DFT results

orthorhombic Sn2OIF [No. 66], temperature: 400; PET-MAD; spread in axial thermal expansivity (largest minus smallest) from 300 to 400 K, by molecular dynamics with a foundation-model potential 9.2 ppm/K